Simulation summary

| formula | case | theory | remark | initial-state Ga 1s core-level binding energy shift relative to the Ga average in the defect-free film [eV] | change in the atom's initial-state Ga 1s binding energy on introducing the defect [eV] |
|---|---|---|---|---|---|
| amorphous indium gallium oxide with an atomic In:Ga ratio of 3:1 | Ga atom (with a share of the trapped electrons; neighbours O at 1.84, 1.90 and 1.99 Å; nearest metal In at 2.82 Å; 1.6 Å from the defect) at an O vacancy with one H 2.3 Å away (charge -1; as H on metal; the missing O was bonded to 4 In; the metals nearest to the vacant site are Ga at 1.6 Å, In at 2.2 Å, In at 2.3 Å, In at 2.6 Å and In at 3.7 Å) | r2SCAN meta-GGA | not checked against measurements; a learned potential made the glass; it may ionize in a larger cell; metals trap two of the electrons, and in HSE06 such forms are almost never as stable as charge +1; without the cell's charged background, about 0.2 eV higher per unit of positive charge; with the core hole its sign may differ | 0.07 | 0.04 |
| amorphous Ga-Zn oxide (Ga:Zn = 5:1) | Ga atom (bonded to 4 O; 3.62 Å from the defect) at an O vacancy (charge +2; the missing O was bonded to 3 Ga; nearest metals Ga at 2.0 Å, Ga at 2.1 Å, Ga at 2.7 Å, Ga at 2.9 Å and Ga at 3.3 Å) | r2SCAN meta-GGA | not checked against measurements; a learned potential made the glass; includes a lasting rearrangement of the glass; without the cell's charged background, about 0.2 eV higher per unit of positive charge; with the core hole its sign may differ | 0.03 | -0.05 |